tetragonal Mo5SiAs2 (211) surface (space group I4/mcm) by r2SCAN -> surface energy γ 1.61 J m⁻²
tetragonal AlLaBa2O5 (111) surface (space group I4/mcm) by r2SCAN (remark: perhaps lowered by a distortion) -> surface energy γ 0.42 J m⁻²